Relaxed structures from a DFT study of C2H2 adsorbed on bare monoclinic HfO2(-111)

They can include metastable forms and reference structures, such as a clean host or a free molecule. Learned potentials proposed many of the starting structures, and made any amorphous part.

A slab (C2H2Hf36O72), relaxed in r2SCAN+rVV10 with the first 36 atoms held:
112
Lattice="11.8704 0 0 -4.9449 11.0328 0 0 0 30" pbc="T T F"
O 7.925 3.174 5
O 2.319 6.852 5
O -3.286 10.529 5
O 10.59 0.415 5.448
O 4.985 4.093 5.448
O -0.62 7.771 5.448
O 4.385 0.5 5.553
O -1.22 4.177 5.553
O 5.045 7.855 5.553
O 8.164 0.628 5.949
Hf 9.442 2.306 5.904
O 2.559 4.306 5.949
Hf 3.837 5.984 5.904
O -3.046 7.983 5.949
Hf -1.768 9.662 5.904
O 1.771 1.988 6.135
O 8.036 5.665 6.135
O 2.431 9.343 6.135
Hf 3.791 2.556 6.16
Hf -1.815 6.234 6.16
Hf 4.451 9.911 6.16
Hf 6.25 0.095 6.445
Hf 0.579 0.316 6.425
Hf 0.645 3.773 6.445
Hf 6.844 3.994 6.425
Hf 6.91 7.45 6.445
Hf 1.239 7.671 6.425
O 5.826 2.099 6.943
O 0.221 5.776 6.943
O 6.486 9.454 6.943
O -0.571 2.208 7.154
O 5.695 5.886 7.154
O 0.089 9.564 7.154
O 8.513 3.061 7.492
O 2.908 6.738 7.492
O -2.697 10.416 7.492
O 3.74 2.897 8.128
O -1.875 6.578 8.136
O 4.397 10.262 8.121
O 6.632 0.184 8.494
O 1.037 3.853 8.495
O 7.302 7.529 8.498
O 0.224 0.265 8.736
O 6.502 3.955 8.731
O 0.885 7.622 8.732
Hf 5.485 2.024 9.026
Hf -0.12 5.701 9.016
Hf 6.158 9.376 9.036
O 4.215 0.432 9.211
O -1.389 4.104 9.169
O 4.871 7.784 9.163
Hf -0.282 2.233 9.277
Hf 5.978 5.927 9.272
Hf 0.37 9.604 9.288
Hf 8.547 3.554 9.494
Hf 2.934 7.23 9.493
Hf -2.68 10.867 9.516
O 9.653 1.669 9.603
O 4.042 5.354 9.59
O -1.559 9.016 9.574
Hf 8.367 0.076 9.722
Hf 2.767 3.759 9.73
Hf -2.85 7.459 9.775
O 2.405 9.202 10.049
O 1.783 1.822 10.056
O 8.03 5.531 10.078
O 7.224 1.933 10.263
O 1.619 5.606 10.269
O -3.994 9.278 10.27
O 4.531 2.904 10.63
O -1.091 6.528 10.632
O 5.111 10.179 10.622
O -0.215 2.786 11.265
O 6.025 6.465 11.279
O 0.381 10.077 11.31
O 8.854 3.566 11.601
O 3.241 7.254 11.602
O -2.316 10.867 11.653
O 8.017 0.026 11.825
O 2.444 3.697 11.816
O -3.123 7.427 11.893
O 0.138 0.166 12.318
Hf 1.435 1.774 12.33
Hf 7.628 2.036 12.301
Hf 7.689 5.508 12.349
Hf 2.047 5.688 12.312
Hf 2.035 9.159 12.357
Hf -3.654 9.441 12.466
Hf 4.483 3.29 12.585
O 6.513 3.832 12.616
Hf -1.064 6.759 12.591
Hf 5.085 10.604 12.572
O 0.916 7.439 12.655
O 5.713 1.523 12.822
Hf -1.177 3.424 12.865
O 0.146 5.096 12.859
Hf 5.073 7.192 12.864
O 6.327 8.898 12.891
Hf -0.51 10.962 12.904
O 9.477 1.607 13.215
O 3.898 5.308 13.217
O 3.305 1.781 13.297
O -2.314 5.303 13.324
O 3.899 9.052 13.314
O -1.502 8.694 13.383
O 0.328 2.518 13.768
O 6.605 6.326 13.767
O 0.983 10.01 13.792
C -2.788 10.233 14.478
C -1.808 9.325 14.584
H -1.197 9.007 15.429
H -3.053 10.81 15.36

A slab (C2H2Hf36O72), relaxed in r2SCAN+rVV10 with the first 36 atoms held:
112
Lattice="11.8704 0 0 -4.9449 11.0328 0 0 0 30" pbc="T T F"
O 7.925 3.174 5
O 2.319 6.852 5
O -3.286 10.529 5
O 10.59 0.415 5.448
O 4.985 4.093 5.448
O -0.62 7.771 5.448
O 4.385 0.5 5.553
O -1.22 4.177 5.553
O 5.045 7.855 5.553
O 8.164 0.628 5.949
Hf 9.442 2.306 5.904
O 2.559 4.306 5.949
Hf 3.837 5.984 5.904
O -3.046 7.983 5.949
Hf -1.768 9.662 5.904
O 1.771 1.988 6.135
O 8.036 5.665 6.135
O 2.431 9.343 6.135
Hf 3.791 2.556 6.16
Hf -1.815 6.234 6.16
Hf 4.451 9.911 6.16
Hf 6.25 0.095 6.445
Hf 0.579 0.316 6.425
Hf 0.645 3.773 6.445
Hf 6.844 3.994 6.425
Hf 6.91 7.45 6.445
Hf 1.239 7.671 6.425
O 5.826 2.099 6.943
O 0.221 5.776 6.943
O 6.486 9.454 6.943
O -0.571 2.208 7.154
O 5.695 5.886 7.154
O 0.089 9.564 7.154
O 8.513 3.061 7.492
O 2.908 6.738 7.492
O -2.697 10.416 7.492
O 3.748 2.912 8.123
O -1.882 6.581 8.138
O 4.395 10.243 8.129
O 6.633 0.176 8.492
O 1.031 3.857 8.494
O 7.312 7.535 8.508
O 0.222 0.252 8.745
O 6.509 3.962 8.742
O 0.885 7.624 8.728
Hf 5.487 2.027 9.025
Hf -0.134 5.71 9.038
Hf 6.154 9.367 9.036
O 4.21 0.441 9.188
O -1.393 4.098 9.174
O 4.868 7.786 9.169
Hf -0.288 2.236 9.265
Hf 5.99 5.937 9.28
Hf 0.367 9.599 9.275
Hf 8.546 3.546 9.501
Hf 2.931 7.225 9.495
Hf -2.674 10.887 9.499
O 9.642 1.657 9.571
O 4.054 5.356 9.599
O -1.57 9.034 9.568
Hf 8.365 0.07 9.728
Hf 2.767 3.766 9.718
Hf -2.798 7.434 9.809
O 1.774 1.841 10.023
O 8.037 5.537 10.119
O 2.395 9.195 10.06
O 7.208 1.91 10.265
O 1.622 5.603 10.266
O -4.002 9.258 10.314
O 4.52 2.885 10.636
O -1.093 6.531 10.639
O 5.132 10.195 10.643
O -0.241 2.73 11.267
O 6.04 6.501 11.282
O 0.355 10.09 11.291
O 8.852 3.498 11.574
O 3.236 7.246 11.606
O -2.369 10.924 11.611
O 8.002 0.014 11.83
O 2.437 3.696 11.805
O -3.021 7.466 11.991
Hf 1.428 1.79 12.31
Hf 7.613 2.02 12.303
Hf 2.031 5.68 12.311
Hf 7.678 5.497 12.369
Hf 1.999 9.142 12.353
Hf -3.694 9.432 12.382
O 0.145 0.155 12.477
Hf 4.471 3.294 12.589
O 6.502 3.842 12.567
O 0.887 7.423 12.617
Hf 5.061 10.586 12.602
Hf -1.065 6.651 12.748
O 5.711 1.556 12.885
Hf -1.203 3.357 12.881
O 0.156 5.032 12.888
Hf 5.057 7.182 12.868
O 6.315 8.881 12.916
Hf -0.529 10.99 12.868
O 9.456 1.577 13.242
O 3.888 5.299 13.212
O 3.28 1.777 13.299
O 9.521 5.152 13.313
O 3.87 9.043 13.318
O 0.336 2.503 13.772
O 6.579 6.302 13.773
O -2.124 9.775 13.785
O 0.905 9.978 13.762
C -1.492 7.685 14.71
C -1.959 8.912 14.886
H -1.423 7.116 15.641
H -2.248 9.396 15.816
